Q: What does rev-vdW-DF2 give for the band of the O-H stretch of hydrogen-bonded OH bonded to Si (the 2nd highest in wavenumber of 3 such; one mode per cell) at the reacting site before the step O-H* + (O)2Hf(NEtMe)2* → (O)3Hf(NEtMe)* + HNEtMe (earlier: Hf(NEtMe)4 binds at O-H and loses NEtMe as HNEtMe, then the grafted group loses NEtMe as HNEtMe to another O-H) on a-SiO₂ (4.1 OH/nm²) (cell area 1.5 nm²) (remark: such values missed their lab check in r2SCAN+rVV10; one small patch, and a learned potential made the glass)?
A: The harmonic wavenumber is 3442 cm-1.

Task: estimate the PBEsol at r2SCAN's lattice result for the complex formed by aluminum replacing hafnium and silicon replacing hafnium in HfZrO₄ (#7) (polar orthorhombic phase, Hf and Zr in alternate (001) planes, charge -1, C1 symmetry, local vibrational mode: the highest of 3) (remark: its lab check passed, but had no case like this).
Answer: harmonic wavenumber 883 cm-1

Q: What does RPBE at r2SCAN's lattice give for the complex formed by copper replacing zinc and nitrogen replacing oxygen in zincite (ZnO) (charge -1, C3v symmetry, local vibrational mode: the 2nd highest of 2, degenerate) (remark: its lab check passed, but had no case like this; may lie within the host's longitudinal optical band)?
A: The harmonic wavenumber is 599 cm-1.

Q: What does HSE06 at r2SCAN's lattice give for lithium replacing gallium in hexagonal GaN (charge -2, C3v symmetry, local vibrational mode: the 3rd highest of 7, 2-fold degenerate, in a phonon gap) (remark: its lab check passed, but had no case like this)?
A: The harmonic wavenumber is 503 cm-1.

Q: What does DFT (PBEsol) give for the band of the bend of SiH bonded to three Si (2 modes per cell) beside the reacting site before the step SiH2Cl2(g) → SiH2Cl* + Cl* (at two neighbouring top atoms (bare Si and bare Si)) on otherwise hydrogen-terminated Si(111) surface (cell area 1.2 nm²)?
A: The harmonic wavenumber (intensity-weighted mean) is 591 cm-1.

Q: What does RPBE give for C on Ge's site next to Sb on Ge's site in diamond-cubic Ge (Fd-3m) (at the measured lattice, charge +1, C3v symmetry, local vibrational mode: the 2nd highest of 2)?
A: The harmonic wavenumber (64-site cell, one k-point) is 473 cm-1.

Q: What does r2SCAN+rVV10 give for the band of the bend of CH bonded to two C and W (mixed with the bend of CH bonded to two C and three W; C-C stretch of CH bonded to two C and W; the higher in wavenumber of 2 such; one mode per cell) at the reacting site after the step RuCp2 → Ru(C5H5)* + C5H5* on pristine W(110) (cell area 1.1 nm²) (remark: such values missed their lab check in r2SCAN+rVV10; the product may have lower forms)?
A: The harmonic wavenumber is 1005 cm-1.

Task: estimate the r2SCAN meta-GGA result for beryllium replacing silicon in 4H-SiC (4H polytype, charge 0, C1 symmetry, local vibrational mode: the 2nd highest of 2, mostly of atoms other than the defect's Be, in a phonon gap) (remark: its lab check passed, but had no case like this; the ground state's spin is unsure).
Answer: harmonic wavenumber 644 cm-1

Q: What does rev-vdW-DF2 give for the band of the symmetric Hf-O stretch of O bonded to two Al and Hf (mixed with the Al-O stretch of O bonded to two Al and Hf; skeletal bend at Al bonded to six O; one mode per cell) at the reacting site after the step O-H* + O-Hf(OH)3* → (O)2Hf(OH)2* + H2O (earlier: HfCl4 binds at O-H and loses Cl as HCl, then H2O replaces the grafted group's Cl with OH, releasing HCl (three times)) on hydroxylated α-Al₂O₃(0001) with a bridging OH density of 15.3 nm⁻² (cell area 1.4 nm²) (remark: such values missed their lab check in r2SCAN+rVV10; the product may have lower forms)?
A: The harmonic wavenumber is 836 cm-1.

Task: estimate the r2SCAN+rVV10 result for the band of the N-H stretch of weakly hydrogen-bonded NH bonded to Hf and two Si (one mode per cell) at the reacting site after the step N-H* + Hf(NMe2)4 → N-Hf(NMe2)3* + HNMe2 on amorphous Si₃N₄ surface carrying 4.3 × 10¹⁴ NH₂/cm² and 4.3 × 10¹⁴ NH/cm² (cell area 1.2 nm²) (remark: such values missed their lab check in r2SCAN+rVV10; one small patch, and a learned potential made the glass; the product may have lower forms).
Answer: harmonic wavenumber 3303 cm-1 and harmonic wavenumber with D in place of H 2412 cm-1

Task: estimate the r2SCAN+rVV10 result for the band of the Mo-O stretch of O bonded to La and Mo (one mode per cell) at the reacting site after the step O-H* + MoO2Cl2 → O-MoO2Cl* + HCl on hydroxyl-terminated hexagonal La₂O₃(0001) with a surface OH density of 10.0 nm⁻² (cell area 1.2 nm²) (remark: such values missed their lab check in r2SCAN+rVV10; one of several forms of this termination; the product may have lower forms).
Answer: harmonic wavenumber 892 cm-1 and harmonic wavenumber with D in place of H 884 cm-1

Q: What does HSE06 hybrid DFT give for O on S's site next to Ti on Mo's site in 2H-MoS2 (P63/mmc) (2H polytype, at the measured lattice, charge -2, Cs symmetry, local vibrational mode: the 3rd highest of 3, mostly of atoms other than the defect's O, in a phonon gap) (remark: its lab check passed, but had no case like this)?
A: The harmonic wavenumber is 265 cm-1.